Calculated properties

Co3S5Tl (C2/m); r2SCAN+rVV10; incompressibility: 81 GPa